With DFT-LDA, we obtain for the (001) surface of Tc (Fm-3m) (11.6 Å film) (remark: doubtful: it includes the strain energy of another functional's geometry) a surface energy per unit area of 3.48 J/m2.
With PET-MAD-S 1.6 (machine-learned potential), we obtain for Ti (001) (Fm3̄m) (16.2 Å film) a surface energy per unit area of 1.73 J/m2. In experiments on Ti (P63/mmc), the mean surface energy is 1.7 J/m².
Calculations on WMoGeSi₃ (010) (Amm2) (9.2 Å film) with DFT (PBE) yield a surface energy per unit area of 2.05 J/m2.
With DFT (PBE), we obtain for the (100) surface of Ni2Si (Pnma) (7.4 Å film) (remark: doubtful: it includes the strain energy of another functional's geometry) a surface energy per unit area of 1.80 J/m2.
Calculations on AuCuSn₂ (112̄0) (P3̄m1) (6.5 Å film) with DFT (PBE) yield a surface energy per unit area of 0.71 J/m2.
Calculations on Hg₂ZnTe₃ (010) (Imm2) (6.7 Å film) with DFT-LDA yield a surface energy per unit area of 0.29 J/m2.
Calculations on the (11-20) surface of α-Ta2C (P-3m1) (7.7 Å film) with DFT (PBEsol) yield a surface energy per unit area of 3.80 J/m2.
With PBE+D3(BJ), we obtain for vacancy-ordered double perovskite Cs₂PbCl₆ (111) (12.5 Å film) (remark: doubtful: it includes the strain energy of another functional's geometry) a surface energy per unit area of 0.14 J/m2.
With DFT (PBE), we obtain for β-NaS (112̄0) (11.3 Å film) a surface energy per unit area of 0.39 J/m2.
With CHGNet 0.3.0 (machine-learned potential), we obtain for the (010) surface of beta-FeB (Pnma) (5.9 Å film) a surface energy per unit area of 1.68 J/m2.
With PET-MAD-S 1.6 (machine-learned potential), we obtain for B2 WMo (110) (17.8 Å film) a surface energy per unit area of 3.23 J/m2.
Calculations on CoNi₂Si₆ (001) (Immm) (5.7 Å film) with DFT (PBEsol) yield a surface energy per unit area of 1.73 J/m2.
With DFT (PBEsol), we obtain for HfO₂ (001) (Pbca) (5.0 Å film) a surface energy per unit area of 1.69 J/m2.
Calculations on GaAl₃PAs₃ (112̄0) (R3m) (8.0 Å film) with DFT (PBE) yield a surface energy per unit area of 0.69 J/m2.
With DFT (PBE), we obtain for B31 NiSi (001) (8.3 Å film) (remark: doubtful: it includes the strain energy of another functional's geometry) a surface energy per unit area of 1.89 J/m2.
With DFT (PBEsol), we obtain for Zintl phase NaTl (001) (5.8 Å film) (remark: doubtful: it includes the strain energy of another functional's geometry) a surface energy per unit area of 0.45 J/m2.
Calculations on GaAlN₂ (010) (Cm) (4.7 Å film) with DFT (PBEsol) yield a surface energy per unit area of 2.24 J/m2.
With MACE-MPA-0+D3(BJ) (machine-learned potential), we obtain for wolframite InTaO₄ (001) (10.4 Å film) a surface energy per unit area of 1.53 J/m2.
With PET-OMat-S (machine-learned potential), we obtain for IrPtCoAl₃ (110) (P4mm) (6.1 Å film) a surface energy per unit area of 1.68 J/m2.
Calculations on the (10-10) surface of wurtzite BP (P63mc) (16.6 Å film) with DFT-LDA (remark: doubtful: it includes the strain energy of another functional's geometry) yield a surface energy per unit area of 1.75 J/m2.
Calculations on SnS₂ (001) (Fd3̄m) (5.3 Å film) with DFT-LDA (remark: doubtful: it includes the strain energy of another functional's geometry) yield a surface energy per unit area of 0.49 J/m2.
With DFT (PBE), we obtain for PdNiGe₂ (100) (Pmn2₁) (3.5 Å film) (remark: doubtful: it includes the strain energy of another functional's geometry) a surface energy per unit area of 1.07 J/m2.
Calculations on the (010) surface of VO2 (Pnma) (5.8 Å film) with DFT (PBE) yield a surface energy per unit area of 0.20 J/m2.
With WC, we obtain for gamma-TiCu (001) (P4/nmm) (5.8 Å film) (remark: doubtful: it includes the strain energy of another functional's geometry) a surface energy per unit area of 2.88 J/m2.